crystal & symmetry & method & ΔHf [eV atom⁻¹] \\
\hline
BeCd2Te3 & P3m1, #156 & PBEsol & -0.29 \\